Computed values

Dissolved Cu in Mo (Im-3m) was studied in optB86b-vdW on r2SCAN geometries (remark: the same calculation in r2SCAN missed its lab check on differences between solutes), where its Q_vac (equilibrium, from the most stable site) equals 3.88 eV.